Simulation summary

formula	symmetry	case	functional	remark	result
AgCN₄H₄	P1̄, No. 2	neutral vacant H site (site 3 of 4), 40-atom simulation cell	rVV10	-	total spin moment per cell 1 μB
CoSi₂WZr	I4̄m2, No. 119	-	SevenNet-0 (machine-learned potential)	-	V/N 15.1 Å³/atom
CaMg₁₁Pd	P1̄, No. 2	neutral antisite Pd on the Mg sublattice (next to 2 Ca, 9 Mg and 1 Pd), 26-atom simulation cell	r²SCAN	-	mean radial shift ⟨Δr⟩ of the defect's first neighbours (negative if inward) -0.114 Å; maximum host-atom displacement 0.561 Å
rock-salt ScSe	-	Se-site I, substitution level 1/16	PBEsol	-	electronic density of states near the Fermi level (within about 0.4 eV) 0.626 states/eV per atom
Cl₂CuK(112̄0)	R3̄m, No. 166	9.7 Å thin film	PBEsol	-	E_vac − E_VBM 5.30 eV
SrAg2Si2	I4/mmm	neutral Sr vacancy, 25-atom cell, from the pure elements	PBEsol	-	defect formation enthalpy ΔHf 3.93 eV
Hf₅Si₃	P6₃/mcm, No. 193	-	HSE06	-	electronic density of states near the Fermi level (within about 0.4 eV) 0.365 states/eV per atom
YbPt2B	P6222	(11-20) surface, 8.9 Å film	HSE06	-	electronic density of states near the Fermi level (within about 0.2 eV) 0.292 states/eV per atom
Ti2Co7	-	(001) film, about 12 Å thick, with Ni for the outermost Co	r²SCAN	doubtful	electronic density of states near the Fermi level (within about 0.2 eV) 0.897 states/eV per atom; spin polarization P close to the Fermi level -33.42 %; maximum atom-resolved spin moment 1.768 μB
HfO₈V₃	Cm, No. 8	neutral vacant vanadium site (site 1 of 3), 36-atom cell, μi = μi(pure element)	r2SCAN+D3(BJ)	doubtful: it includes the strain energy of another functional's geometry	defect formation enthalpy ΔHf 4.68 eV
orthorhombic CaZrO3	Pnma	Ta substituting for Ca, 12.5% Ta	HISS	-	computed largest energy gap near the Fermi level 4.171 eV; computed highest occupied to lowest unoccupied eigenvalue gap 2.113 eV; total spin moment per cell 1 μB; maximum atom-resolved spin moment 0.489 μB
CGe₄	R3̄m, No. 166	-	vdW-DF2	-	electronic density of states near the Fermi level (within about 0.2 eV) 0.067 states/eV per atom
Sn₄Y₃	Cmcm, No. 63	-	BLYP	-	electronic density of states near the Fermi level (within about 0.4 eV) 0.416 states/eV per atom
Sr2Pd2Ag	P4/mbm	(100) surface, 7.4 Å film	LDA	doubtful	electronic density of states near the Fermi level (within about 0.2 eV) 0.367 states/eV per atom
UPtAl	P-62m	(10-10) surface, 11.9 Å film	PBEsol	-	net magnetization 0.72 μB/atom
InTi₃	-	(001) thin film, approximately 10 Å in thickness, {10-10}-oriented in the parent hexagonal frame, gallium in place of the outermost indium	MS1	-	electronic density of states near the Fermi level (within about 0.2 eV) 1.036 states/eV per atom
AuPd₃	I4/mmm, No. 139	neutral vacant Pd site (site 1 of 2), 32-atom simulation cell	r²SCAN	-	electronic density of states near the Fermi level (within about 0.4 eV) 1.302 states/eV per atom
O₄PdPtRb₂	Pm, No. 6	neutral vacant O site (site 1 of 2), 32-atom cell, μi = μi(pure element)	SevenNet-l3i5 (machine-learned potential)	-	defect formation enthalpy ΔHf 2.43 eV
MnPd₃Zn₄	P4/mmm, No. 123	-	BEEF-vdW	-	net magnetization 0.39 μB/atom
InN₆Sc₄Y	P3̄m1, No. 164	neutral vacant N site (next to 6 Sc), 36-atom cell, μi = μi(pure element)	PBEsol	-	defect formation enthalpy ΔHf 3.24 eV
CaCu2GaGe	Imm2	-	TM	-	electronic density of states near the Fermi level (within about 0.2 eV) 0.391 states/eV per atom
BrCl₄Cs₂GeI	I4mm, No. 107	-	LDA	-	hole effective mass (harmonic mean over directions) 1.088 m0
ordered Cd₀.₅Zn₀.₅S	Cm, No. 8	Cd-site Bi (site 1 of 2), substitution level 1/8	r2SCANh	-	computed largest energy gap near the Fermi level 1.298 eV; computed highest occupied to lowest unoccupied eigenvalue gap 0.950 eV; total spin moment per cell 1 μB; maximum atom-resolved spin moment 0.290 μB
Pt13Ag3	P-6m2	Ir substituting for Pt (next to 2 Ag and 10 Pt), 1 in 26	PET-OMat-S (machine-learned potential)	-	energy of substitution 0.50 eV